Simulation summary

- LiPtH (P-6m2, #187): r²SCAN formation energy -0.4 eV/atom
- Ca4YO4N (I4/mmm, #139): r²SCAN+rVV10 formation energy -3.0 eV/atom